Computed values

Li2NbAsO6 (R3) by LDA (remark: doubtful) => harmonic average of the effective mass of holes over crystal directions 2.455 m₀
Ge2SSe (Pmn21) by PBE => harmonic average of the effective mass of holes over crystal directions 0.306 m₀
MoW3Se8 (Pmm2), +0.8% uniaxial strain along [100] by GFN1-xTB (tight binding) => harmonic average of the effective mass of holes over crystal directions 0.736 m₀, energy difference ΔE with respect to the unstrained lattice 0.599 meV per atom, uniaxial normal stress (compression negative) 1.247 GPa
scheelite strontium tungstate (I41/a), -4.5% biaxial strain in the (001) plane, other dimensions held by PBEsol => harmonic average of the effective mass of holes over crystal directions 2.044 m₀, energy difference ΔE with respect to the unstrained lattice 41.90 meV per atom, mean in-plane stress (negative in compression) -11.21 GPa
Cu2CsCl3 (Cmcm) by revTPSS => harmonic average of the effective mass of holes over crystal directions 3.513 m₀
Ag3AsSe3 (R3c) by r2SCAN+D4 => harmonic average of the effective mass of holes over crystal directions 0.512 m₀
Zn3Cd4MgO8 (Pm), +1.2% uniaxial strain along [001] by revTPSS (remark: doubtful: the gap is so narrow that the bands may be inverted) => harmonic average of the effective mass of holes over crystal directions 0.196 m₀
BaPO3 (P21/c), +3% uniaxial strain along [100], other dimensions held by PBEsol => harmonic average of the effective mass of holes over crystal directions 3.161 m₀, energy difference ΔE with respect to the unstrained lattice 2.675 meV per atom, uniaxial normal stress (compression negative) 1.774 GPa
Ta2Nb4O15 (Cm) by rSCAN => harmonic average of the effective mass of holes over crystal directions 2.053 m₀
Cs2TiGe3O9 (P63/m), -1.5% biaxial strain in the (0001) plane by PBE => harmonic average of the effective mass of holes over crystal directions 4.243 m₀, energy difference ΔE with respect to the unstrained lattice 2.904 meV per atom, mean in-plane stress (negative in compression) -1.730 GPa
Ruddlesden-Popper Sr2TiO4 (I4/mmm), -2% biaxial strain in the (110) plane by PBE (remark: doubtful) => harmonic average of the effective mass of holes over crystal directions 1.532 m₀
Ga6Al2Te3Se3S2 (Pm), at 4.5 GPa by GLLB-SC => harmonic average of the effective mass of holes over crystal directions 0.305 m₀
GeSb2STe3, isolated sheet, -3% uniaxial strain in its plane, at right angles to a shortest lattice vector by r2SCAN (remark: doubtful: the k-points may have missed a band edge, or a crossing of bands) => harmonic average of the effective mass of holes over crystal directions 0.214 m₀
CSi3O8 (Cmmm) by revTPSS => harmonic average of the effective mass of holes over crystal directions 1.430 m₀
NbTaO5 (Pm), +1% biaxial strain in the (001) plane by PBEsol (remark: doubtful) => harmonic average of the effective mass of holes over crystal directions 2.161 m₀
Ta2LiNaO6 (Cmmm) by PBE (remark: doubtful) => harmonic average of the effective mass of holes over crystal directions 1.735 m₀
PbCsFBr2 (P4/mmm), -2.25% uniaxial strain along [110] by LDA => harmonic average of the effective mass of holes over crystal directions 0.155 m₀, energy difference ΔE with respect to the unstrained lattice 0.831 meV per atom, uniaxial normal stress (compression negative) -0.334 GPa
SnSiO4 (P2), at 3 GPa by LDA => harmonic average of the effective mass of holes over crystal directions 2.249 m₀
Nb2LaCsO7 (P4/mmm), +2% uniaxial strain along [100] by r2SCAN (remark: doubtful) => harmonic average of the effective mass of holes over crystal directions 1.632 m₀
AlGa5P6 (C222), -1.2% biaxial strain in the (001) plane by PBEsol+D3(BJ) => harmonic average of the effective mass of holes over crystal directions 0.240 m₀, energy difference ΔE with respect to the unstrained lattice 2.612 meV per atom, mean in-plane stress (negative in compression) -1.711 GPa
In3Sc4YN8 (Pm), -2% biaxial strain in the (001) plane by PBEsol => harmonic average of the effective mass of holes over crystal directions 0.586 m₀, energy difference ΔE with respect to the unstrained lattice 13.63 meV per atom, mean in-plane stress (negative in compression) -9.054 GPa
gallium phosphide, +1% uniaxial strain along [110] by PBE+D3 => harmonic average of the effective mass of holes over crystal directions 0.214 m₀, energy difference ΔE with respect to the unstrained lattice 0.801 meV per atom, uniaxial normal stress (compression negative) 1.306 GPa; vs lab value: unstrained GaP (cubic, F-43m): hole mass 0.6 m_e
cubic sodium niobate by PBE (remark: doubtful) => harmonic average of the effective mass of holes over crystal directions 1.650 m₀
SnSi3C4 (P-43m), +1.6% uniaxial strain along [111] by PBE => harmonic average of the effective mass of holes over crystal directions 0.618 m₀, energy difference ΔE with respect to the unstrained lattice 3.846 meV per atom, uniaxial normal stress (compression negative) 6.516 GPa